According to r2SCAN on r2SCAN+rVV10 geometries, intact adsorbed HNMe2 on fluorinated m-HfO₂(1̄11) at a coverage of 18.3 F atoms nm⁻² (coverage 0.76 per nm²) (remark: the surface is metastable, as it has a lower form; a bond of the surface opens) has a change in vacuum level on adsorption (after minus before) of -0.67 eV. According to r2SCAN on r2SCAN+rVV10 geometries, the adsorbed product of the step O-AlMeCl* + O3 → O-AlCl(CH2-OOOH)* (earlier: AlMe2Cl monomer binds at O-H and loses Me as CH4) on (101)-oriented α-cristobalite SiO₂ with a single-silanol surface concentration of 4.9 × 10¹⁴ cm⁻² (coverage 0.61 per nm²) (remark: the product may have lower forms) has a change in vacuum level on adsorption (after minus before) of 0.10 eV.